Computed values

Sc4RhPd2Au (No. 166) was studied in DFT (r2SCAN), where its plasma frequency equals 5.47 eV, its RMS Fermi velocity equals 5.95 ×10⁵ m/s, its interconnect figure of merit ρλ equals 10.4 ×10⁻¹⁶ Ω m², its ħω_p,min equals 5.38 eV, its maximum plasma frequency equals 5.51 eV and its ρ × λ (best axis) equals 10.2 ×10⁻¹⁶ Ω m². La2MgCoTe (No. 123) was studied in r2SCAN+rVV10, where its plasma frequency equals 3.56 eV, its RMS Fermi velocity equals 5.32 ×10⁵ m/s, its interconnect figure of merit ρλ equals 22.4 ×10⁻¹⁶ Ω m², its ħω_p,min equals 3.49 eV, its maximum plasma frequency equals 3.59 eV and its ρ × λ (best axis) equals 20.2 ×10⁻¹⁶ Ω m².